Simulation summary

crystal, symmetry, functional, ε′(633 nm), imaginary part of the dielectric constant at a wavelength of 633 nm
Zn7Al, I4/mmm, r²SCAN, -34, 4.4
palladium silicide (Pd5Si), #8, r²SCAN, -7.2, 17